Sc-Rh compound Sc3Rh2 [P-3m1, no. 164], (0001) facet, slab thickness = 16.6 Å / DFT (LDA) / work function: 3.03 eV
Cd7HgSe7Te [Cm, no. 8], neutral Cd vacancy (V_Cd) (site 1 of 7), periodic cell with 32 atoms / r2SCAN+rVV10 / calculated widest gap near the Fermi level: 0.755 eV / calculated gap between filled and empty levels: 0.000 eV
Co3NiSi8 (cobalt nickel silicide) [P4/mmm, no. 123], As on the Si site (As_Si) (next to 2 Co and 2 Ni), on 1 of 32 sublattice sites / PET-MAD-S 1.6 (machine-learned potential) / substitution energy: 0.88 eV
Pt4S3Se5, sheet / vdW-DF2 (remark: doubtful) / electron affinity: 4.54 eV
Co-Cu-Sn compound CoCu5Sn6 [R-3, no. 148], (11-20) facet, slab thickness = 7.0 Å / HSE03 (remark: doubtful: it includes the strain energy of another functional's geometry) / surface energy: 0.98 J/m2
ScMnF5 (scandium manganese fluoride) [C2/c, no. 15] / DFT (LDA) / calculated widest gap near the Fermi level: 2.640 eV / calculated gap between filled and empty levels: 2.640 eV
Na4Al3GaP4H4 [Cm] / DFT-r2SCAN / calculated band gap: 2.49 eV
Mn-Au-Zn compound MnAu2Zn [Fm-3m, no. 225], (110) facet, slab thickness = 4.4 Å / r2SCAN+rVV10 / work function: 4.49 eV